formula  space group  case  method  result
Y2Ni4Ge3Si  P-4m2, No. 115  -  r2SCAN  unscreened plasma energy of free electrons 4.81 eV; least unscreened plasma energy over polarisations 3.99 eV; lowest plasmon 16.79 eV; plasmonic quality −ε1/ε2 at 633 nm 0.30; sunlight absorbed by an opaque piece 42 %; daylight through a 10 nm film 38 %
Nb2PtSi2  C2/m  -  r2SCAN  unscreened plasma energy of free electrons 2.14 eV; least unscreened plasma energy over polarisations 1.87 eV; lowest plasmon 20.67 eV; sunlight absorbed by an opaque piece 45 %; daylight through a 10 nm film 21 %; width of hyperbolic range 0.00 eV
VCoNiPt  Pmmm  -  r2SCAN  states at the Fermi level 0.72 per eV per atom
Mg15In4Sn  P4/mmm, No. 123  Mössbauer hyperfine parameters of 119Sn  r2SCAN  isomer shift against CaSnO3 or SnO2 (Sn) 2.05 mm/s; quadrupole splitting (Sn) -0.20 mm/s; field gradient Vzz (Sn) 2.37 ×10²¹ V/m²; field gradient's asymmetry (Sn) 0.00
KRh2P2  I4/mmm  -  r2SCAN  shear modulus 37.0 GPa; Young's modulus 92.2 GPa; Poisson ratio 0.25; density 5.09 g/cm³; hydrostatic bulk modulus 50.2 GPa; universal anisotropy index 3.2
Ca2Ir3O8  C2/m  -  HSE06  theoretical band gap 1.45 eV
RbMnICl2  P21/m  -  r2SCAN+U+rVV10 shifted to the HSE06 gap  refractive index at 589 nm (nearly perpendicular to the ab plane) 1.75; refractive index at 589 nm (at 4° from b) 1.76; refractive index at 589 nm (along a) 1.81
NaMnGe2Cl8  P-1, No. 2  -  r2SCAN+U+rVV10  hole density of states mass 4.1 m_e; effective density of valence states at 300 K 2.1e+20 per cm³; distance to the next valence band of its spin 0.03 eV
BaSr2CuF8  P-1, No. 2  -  r2SCAN  magnetisation 0.059 T
Sc4Ir3Ga  P4/mmm  -  r2SCAN  magnetic moment 0.02 μB per atom
Ba2Ag3AuZn4  P-4m2, No. 115  -  r2SCAN  interband ε2 (0.5 eV) 69; interband ε2 (0.75 eV) 44; interband ε2 (1 eV) 34; interband ε2 (1.25 eV) 30; interband ε2 (1.5 eV) 22; interband ε2 (2 eV) 18
Rb2MgBr4  P2_1/m, No. 11  -  r2SCAN+rVV10  electron mass (along [10−1]) 0.36 m_e; electron mass (across that direction) 0.38 m_e
Tl3MgPu2S6  C2/m, No. 12  -  r2SCAN+rVV10  sizes of spin moments (with spin-orbit coupling, Pu) 4.19 μB; net spin moment (with spin-orbit coupling) 8.70 μB per formula unit
NaTl2NpS4  P2/m, No. 10  -  r2SCAN+rVV10  electron density of states mass 0.97 m_e; effective density of conduction states at 300 K 2.4e+19 per cm³; distance to the next conduction band of its spin 0.27 eV; distance to the conduction bottom of the other spin 1.03 eV; hole mass 0.76 m_e; hole density of states mass 0.67 m_e
FrBa2Cr2F11  I4/mmm, No. 139  -  r2SCAN+U  mean spins with what they induce (Cr) 3 μB
LiB2AsO6  R-3, No. 148  -  r2SCAN  volume 8.7 Å³ per atom